First-principles data

With rev-vdW-DF2, we obtain for the neutral point defect O$_{\mathrm{i}}$ in C1 Si1 in P$\bar{6}$m2, No. 187 (36-atom supercell) (remark: doubtful: the moment doesn't fit the electron count, so bands are partly filled on this k-mesh) a total magnetic moment per cell of 0.754 μ_B and a maximum atom-resolved spin moment of 0.113 μ_B.
Calculations on the point defect Zn$_{\mathrm{Cr}}$ in α-Cr$_{2}$O$_{3}$ (1/16 substitution) with DFT (PBEsol) (remark: doubtful: the moment doesn't fit the electron count, so bands are partly filled on this k-mesh) yield a total magnetic moment per cell of 2.296 μ_B and a maximum atom-resolved spin moment of 2.135 μ_B.
With DFT (PBEsol), we obtain for the neutral point defect V$_{\mathrm{O}}$ in ferroelectric NaNO$_{2}$ (32-atom supercell) a total magnetic moment per cell of 2 μ_B and a maximum atom-resolved spin moment of 0.527 μ_B.
With optB86b-vdW, we obtain for a neutral K vacancy in K2PdCl4 in P4/mmm (28-atom cell) a total magnetic moment per cell of 0.999 μ_B and a maximum atom-resolved spin moment of 0.134 μ_B.
Calculations on the point defect Ni$_{\mathrm{Rh}}$ in Rh2 S3 in R$\bar{3}$c, No. 167 (1/12 substitution) with DFT (PBE) yield a total magnetic moment per cell of 1.002 μ_B and a maximum atom-resolved spin moment of 0.514 μ_B.
Calculations on a neutral Al-on-As antisite (next to 1 Ga and 3 In) in In2GaAlAs4 in R3m (32-atom cell) with BLYP (remark: doubtful) yield a total magnetic moment per cell of 0.201 μ_B and a maximum atom-resolved spin moment of 0.014 μ_B.
Calculations on the neutral point defect V$_{\mathrm{Mg}}$ in hexagonal CsMgCl$_{3}$ in P6$_{3}$/mmc, No. 194 (30-atom supercell) with DFT (PBE) yield a total magnetic moment per cell of 1.926 μ_B and a maximum atom-resolved spin moment of 0.183 μ_B.
Calculations on the neutral point defect V$_{\mathrm{Zr}}$ in Hf1 O4 Zr1 in P$\bar{4}$m2, No. 115 (24-atom supercell) with DFT (PBE) yield a total magnetic moment per cell of 4 μ_B and a maximum atom-resolved spin moment of 0.574 μ_B.
Calculations on Sn substituting for Mn in MnAlO3 in P-1 (1 in 6) with PW91+U yield a total magnetic moment per cell of 5 μ_B and a maximum atom-resolved spin moment of 4.553 μ_B.
Calculations on the point defect Pb$_{\mathrm{Bi}}$ (site 1 of 2) in a sheet of Bi2 In1 Sb1 Te6 (1/4 substitution) with PBE+D3(BJ) (remark: doubtful: the moment doesn't fit the electron count, so bands are partly filled on this k-mesh) yield a total magnetic moment per cell of 0.674 μ_B and a maximum atom-resolved spin moment of 0.052 μ_B.
With PBEsol+D3(BJ), we obtain for the point defect O$_{\mathrm{N}}$ (site 1 of 8) in Ge1 N8 Si5 in Pm, No. 6 (1/16 substitution) a total magnetic moment per cell of 1 μ_B and a maximum atom-resolved spin moment of 0.401 μ_B.
With r2SCAN meta-GGA, we obtain for the neutral point defect W$_{\mathrm{Te}}$ in a sheet of Se1 Te1 W1 (36-atom supercell) a total magnetic moment per cell of 2 μ_B and a maximum atom-resolved spin moment of 0.892 μ_B.
With WC, we obtain for the point defect As$_{\mathrm{Si}}$ (next to 4 Si) in Si3 Sn1 in P$\bar{4}$m2, No. 115 (1-in-24 doping, with +1.6% equibiaxial strain parallel to (001)) (remark: doubtful) a total magnetic moment per cell of 0.000 μ_B and a maximum atom-resolved spin moment of 0.000 μ_B.
With HSE06 hybrid DFT, we obtain for the point defect Bi$_{\mathrm{Se}}$ in S3 Se1 Sn2 in R$\bar{3}$m, No. 166 (1/4 substitution) (remark: doubtful) a total magnetic moment per cell of 1 μ_B.
With rev-vdW-DF2, we obtain for the neutral point defect V$_{\mathrm{Al}}$ in Al1 H1 O2 in Cmc2$_{1}$, No. 36 (32-atom supercell) a total magnetic moment per cell of 3 μ_B and a maximum atom-resolved spin moment of 0.375 μ_B.
With DFT-LDA, we obtain for the neutral point defect V$_{\mathrm{Li}}$ (4-fold site) in H2 Li1 N1 in C2, No. 5 (32-atom supercell) a total magnetic moment per cell of 1 μ_B and a maximum atom-resolved spin moment of 0.079 μ_B.
Calculations on Mo substituting for Ir in a sheet of CoIrCl6 (1 in 4) with DFT (PBE) yield a total magnetic moment per cell of 3 μ_B and a maximum atom-resolved spin moment of 2.133 μ_B.
Calculations on the point defect Sc$_{\mathrm{W}}$ in Mo1 O4 W1 in P$\bar{6}$m2, No. 187 (1/4 substitution) with DFT (PBE) (remark: doubtful: the moment doesn't fit the electron count, so bands are partly filled on this k-mesh) yield a total magnetic moment per cell of 0.524 μ_B and a maximum atom-resolved spin moment of 0.118 μ_B.
Calculations on the point defect As$_{\mathrm{S}}$ (site 1 of 3) in wurtzite-stannite Ag$_{2}$ZnSnS$_{4}$ (1/16 substitution) with r2SCAN meta-GGA yield a total magnetic moment per cell of 1 μ_B and a maximum atom-resolved spin moment of 0.228 μ_B.
Calculations on the point defect Sn$_{\mathrm{In}}$ in chalcopyrite AgInSe$_{2}$ in I$\bar{4}$2d, No. 122 (1/8 substitution) with DFT-LDA (remark: doubtful) yield a total magnetic moment per cell of 0.484 μ_B and a maximum atom-resolved spin moment of 0.093 μ_B.
Calculations on the neutral point defect V$_{\mathrm{Ti}}$ in O4 Si1 Ti1 in F$\bar{4}$3m, No. 216 (24-atom supercell) with r2SCAN meta-GGA yield a total magnetic moment per cell of 4 μ_B and a maximum atom-resolved spin moment of 0.716 μ_B.
With DFT (PBEsol), we obtain for the point defect Hg$_{\mathrm{In}}$ (next to 1 In and 3 Se) in Ga2 In2 S3 Se1 in P3m1, No. 156 (1-in-8 doping, with +1.5% equibiaxial strain parallel to (0001)) (remark: doubtful) a total magnetic moment per cell of 0.000 μ_B and a maximum atom-resolved spin moment of 0.000 μ_B.
Calculations on the neutral point defect Ga$_{\mathrm{Se}}$ (site 1 of 2) in Ga4 S1 Se2 Te1 in P3m1, No. 156 (32-atom supercell) with PBE+D4 (remark: doubtful: the moment doesn't fit the electron count, so bands are partly filled on this k-mesh) yield a total magnetic moment per cell of 0.772 μ_B and a maximum atom-resolved spin moment of 0.146 μ_B.
With DFT (PBEsol), we obtain for the point defect Sb$_{\mathrm{W}}$ in Mo1 S2 Se2 W1 in P$\bar{6}$m2, No. 187 (1/4 substitution) (remark: doubtful) a total magnetic moment per cell of 0.001 μ_B and a maximum atom-resolved spin moment of 0.000 μ_B.
With DFT (PBE), we obtain for the neutral point defect V$_{\mathrm{I}}$ in I1 Li1 in P6$_{3}$mc, No. 186 (-1.2% biaxial strain in the (0001) plane, 36-atom supercell) a total magnetic moment per cell of 1 μ_B and a maximum atom-resolved spin moment of 0.018 μ_B.
With DFT-LDA, we obtain for C substituting for N (site 2 of 6) in Sc2YInAl2N6 in P1 (5.56% C) a total magnetic moment per cell of 1 μ_B and a maximum atom-resolved spin moment of 0.564 μ_B.
Calculations on the neutral point defect V$_{\mathrm{Cd}}$ in Cd4 S1 Se3 in P$\bar{4}$3m, No. 215 (32-atom supercell) with r2SCAN meta-GGA (remark: doubtful: the moment doesn't fit the electron count, so bands are partly filled on this k-mesh) yield a total magnetic moment per cell of 0.889 μ_B and a maximum atom-resolved spin moment of 0.127 μ_B.
With DFT (PBE), we obtain for the neutral point defect V$_{\mathrm{Al}}$ in Al1 Ga1 O3 in R32, No. 155 (40-atom supercell) a total magnetic moment per cell of 3 μ_B and a maximum atom-resolved spin moment of 0.437 μ_B.
With DFT (PBE), we obtain for the neutral point defect V$_{\mathrm{H}}$ (1-fold site) in Ba1 H2 Te2 Ti1 in Pmm2, No. 25 (24-atom supercell, +0.75% in-plane biaxial strain, (100)-oriented in the ordered crystal's frame) a total magnetic moment per cell of 1.001 μ_B and a maximum atom-resolved spin moment of 0.637 μ_B.
With HSE06 hybrid DFT, we obtain for the point defect H$_{\mathrm{O}}$ (next to 3 Ca and 3 Sr) in Ca1 O3 Sr2 in P$\bar{3}$m1, No. 164 (biaxial ε$_{∥}$ = -2.4% in (0001) ({111} in cubic indices), 1/12 substitution) (remark: doubtful) a total magnetic moment per cell of 0.500 μ_B and a maximum atom-resolved spin moment of 0.026 μ_B.
Calculations on the neutral point defect Cr$_{\mathrm{i}}$ in Cr1 Fe1 O3 in R$\bar{3}$, No. 148 (40-atom supercell) with DFT (PBEsol) yield a total magnetic moment per cell of 10 μ_B and a maximum atom-resolved spin moment of 3.385 μ_B.
Calculations on the neutral point defect V$_{\mathrm{Zn}}$ (site 1 of 2) in Cd1 Mg1 S4 Zn2 in P3m1, No. 156 (32-atom supercell) with DFT-LDA (remark: doubtful: the moment doesn't fit the electron count, so bands are partly filled on this k-mesh) yield a total magnetic moment per cell of 1.529 μ_B and a maximum atom-resolved spin moment of 0.338 μ_B.